Simulation summary

When Ge₄Si₃C₃ [R3m] (under 1.5 GPa) is calculated with r2SCAN, the DOS within ~0.2 eV of E_F is 0.242 states/eV per atom.